α-cristobalite SiO₂(101) terminated by 4.9 non-geminal single silanol groups per nm², reaction O-SiMe2(NMe2)* + H2O → O-SiMe(NMe2)(OH)* + CH4 (co-reactant's ligand exchange; following O-H* + SiMe2(NMe2)2 → O-SiMe2(NMe2)* + HNMe2; the grafted Si is bonded to one O of the surface), cell cross-section 1.63 nm² parallel to the surface; transition-state theory on ωB97M-V//r2SCAN+rVV10 (remark: r2SCAN+rVV10 missed its lab check on barriers; a higher saddle may lie on the way); log10 k_ads→TS (k in s⁻¹) at 300 °C -8.1; log10 k_ads→TS (k in s⁻¹) at 400 °C -5.0
HfSiO₄ (No. 141), Ge_Hf, most favourable atomic arrangement for each defect charge; DD-r2SCAN (remark: not checked against measurements); relaxation volume in charge state +1 with the Fermi level at the valence band maximum -7.6 Å³; defect relaxation volume in charge state +1 at E_F = E_CBM -3.7 Å³
OH precursor or reactant on an unpassivated β-Mo₂N(001) surface, molecular adsorption, coverage 0.69 nm⁻²; vdW-DF2 (remark: the same calculation in r2SCAN+rVV10 missed its lab check; the surface is metastable, as it has a lower form); ΔE_ads (negative means binding) -3.83 eV
interstitial H in amorphous In-Ga-O with an In/Ga atomic ratio of 1/5; HSE06 (relaxed in HSE06) (remark: a learned potential made the glass; not checked against measurements; the RPA puts such levels lower in energy); SD over samples of ε(+1/-1) (most stable site for each charge, hydride only at q = -1) 0.19 eV; inter-sample standard deviation of the +1/-1 thermodynamic charge transition level, between the lowest-energy sites of each charge state 0.19 eV